Computed values

Formula & Case & Method & Remark & Result \\
\hline
Pd(acac)2 on the hydroxylated α-Al2O3(0001) surface with 15.3 bridging OH per square nanometre & coverage 0.73 × 10¹⁴ cm⁻², molecular state & r2SCAN+rVV10 & - & shortest O-H···O hydrogen bond length, from surface H to acceptor O 2.17 Å; largest change in Pd–O bond distance upon adsorption 0.019 Å; largest change in C–O bond distance upon adsorption 0.011 Å; largest change in C–H bond distance upon adsorption 0.010 Å \\
OH-terminated amorphous SiO2 (4.1 OH nm⁻²) & TaCl5 adsorbed on a full inhibitor layer of (dimethylamino)trimethylsilane (bound by SiMe3(NMe2) + H* → SiC3H9* + C2H7N; 2.8 per nm²), 1.45 nm² periodic slab, gas held at 10 Pa & transition-state theory on ωB97M-V//r2SCAN+rVV10 & not checked against measurements; one patch of a glass that a learned potential made; the slab has a lower form; with estimated vibrations & log₁₀ of the equilibrium fractional surface coverage of the undissociated molecule at 400 °C, reactions excluded -9.1 \\